DFT results

Al-site Tl (Tl_Al) (site 3 of 3) in InGaAl3Sb5 (P1, #1) (1 in 9) was studied in HSE06 (remark: doubtful: it includes the strain energy of another functional's geometry), where its substitution energy E_sub equals 0.8 eV.